Calculated properties

## cubic sodium tetraselenophosphate(110) surface (I-43m)
r²SCAN results
ionization energy: 4.3 eV

## AlVO4 (aluminum orthovanadate) (Cmcm), (011) face
r²SCAN results
ionization energy: 8.2 eV

## CuNi4O5(10-2) surface (C2/m)
r²SCAN+U results
ionization energy: 4.9 eV

## SrHfS4(103) surface (P4_2/mmc)
r²SCAN+rVV10 results
ionization energy: 5.7 eV

## As3F(0001) surface (P-3)
r²SCAN+rVV10 results
ionization energy: 5.7 eV

## orthorhombic neodymium orthochromite(121) surface
r²SCAN+U results
remark: 4f levels left out
ionization energy: 5.4 eV

## BiAuO2(001) surface (P2_1/m)
r²SCAN results
ionization energy: 4.9 eV

## FeAsTe(100) surface (P2_1/c)
r²SCAN results
ionization energy: 5.0 eV

## KNdP4O12 (potassium neodymium tetraphosphate) (P2_1), (100) face
r²SCAN results
remark: 4f levels left out
ionization energy: 6.2 eV

## CsMoO3F(201) surface (P-42_1m)
r²SCAN+rVV10 results
ionization energy: 7.2 eV

## TeO3 (tellurium(VI) oxide) (Fd-3m), (100) face
r²SCAN results
ionization energy: 7.1 eV

## BiNbReO6(110) surface (Pna2_1)
r²SCAN results
ionization energy: 4.4 eV

## B2O3 (boric oxide) (Cc), (010) face
r²SCAN results
ionization energy: 7.0 eV

## MgCN2 (magnesium carbodiimide) (R-3m), (01-12) face
r²SCAN results
ionization energy: 5.7 eV

## CuNiO2(010) surface (Cmcm)
r²SCAN+U results
ionization energy: 5.6 eV

## Rb3AsTeS3(011) surface (Pnma)
r²SCAN results
ionization energy: 5.1 eV

## HgZnS2 (I-42d), (102) surface
r²SCAN+rVV10 results
ionization energy: 6.1 eV

## V2SiO4(100) surface (Fd-3m)
r²SCAN+U results
ionization energy: 4.5 eV

## K2HgSnTe4 (I-42m), (100) surface
r²SCAN+rVV10 results
ionization energy: 5.5 eV

## MoSeS (molybdenum sulfoselenide) (P-3m1), (0001) face
r²SCAN+rVV10 results
ionization energy: 4.9 eV

## delafossite CuCoO2(01-12) surface, no spin
r²SCAN results
ionization energy: 4.9 eV

## Mg2(CH2O2N)(BO3) (Ama2), (010) face
r²SCAN+rVV10 results
ionization energy: 6.3 eV

## Ca2SnS4(111) surface (Pbam)
r²SCAN+rVV10 results
ionization energy: 5.6 eV

## BaKr2F6(001) surface (C2/m)
r²SCAN results
ionization energy: 7.8 eV

## ZnAl2S4 (R32), (02-21) surface
r²SCAN results
ionization energy: 6.1 eV

## LaO(O2) (Cmcm), (010) surface
r²SCAN results
ionization energy: 5.4 eV

## WO3 (tungstic oxide) (P6_3), (11-20) face
r²SCAN+rVV10 results
ionization energy: 8.5 eV

## MnGa2Cl8(010) surface (Pc)
r²SCAN+U+rVV10 results
ionization energy: 7.8 eV

## Na2Sn2Se3(20-1) surface (C2/c)
r²SCAN+rVV10 results
ionization energy: 4.9 eV

## Fr4Sr3CaBi4(001) surface (P-42m)
r²SCAN+rVV10 results
ionization energy: 2.5 eV

## Sr7Al6ZrO18 (R-3), (11-20) surface
r²SCAN results
ionization energy: 5.5 eV

## II-Ni4Nb2O9(100) surface
r²SCAN+U results
ionization energy: 6.0 eV